| formula | space group | case | theory | net spin on all the Ca atoms [electrons] | net spin on all the Ga atoms [electrons] | net spin on all the O atoms [electrons] |
|---|---|---|---|---|---|---|
| beta-Ga2O3 | C2/m | Ca on Ga's site next to a vacancy of O, charge +3, spin 1, on the Ga site with 4 O at a mean 1.84 Å and the O site with 3 Ga at a mean 1.91 Å, about C1 symmetry | r2SCAN on HSE06 geometries | -0.01 | -0.05 | 2.06 |